Hartree-Fock predicts that hexagonal KHF2 in P63/mmc, no. 194 (lattice parameters set to TlHF2 values) has a Voigt–Reuss–Hill shear modulus of 3.96 GPa, an isotropic Young's modulus in the Voigt–Reuss–Hill (VRH) scheme of 9.24 GPa, a C11 of 8.47 GPa, a C12 of 3.08 GPa and a C13 of -0.85 GPa.